HSEsol predicts that orthorhombic Y2GeCl2 (Pmmn, orthorhombic) has a formation energy of -1.82 eV/atom. r2SCAN meta-GGA gives tetragonal MoFeGa6 (P4_12_12, tetragonal) a formation energy of -0.05 eV/atom. DFT (PBE) predicts that orthorhombic La4O3N2 (Cmcm, orthorhombic) has a formation energy of -2.40 eV/atom. r2SCAN meta-GGA predicts that YMn6GaGe5 (P-6m2) has a formation energy of -0.29 eV/atom.